crystal	space group	theory	remark	energy of mixing from LiCl and LiI in the Fm-3m structure [meV/atom]
Li2ICl	P4/mmm	r2SCAN meta-GGA	doubtful: the cell and its end members may not have kept one structure	85.77